PBEsol run on Co diffusion along the Σ13 (431)[-111] symmetric tilt grain boundary in fcc Cu (remark: the same calculation in r2SCAN missed its lab check) finished: segregation energy, E_seg, with respect to the most stable bulk site in Cu (negative for attraction) = 0.03 eV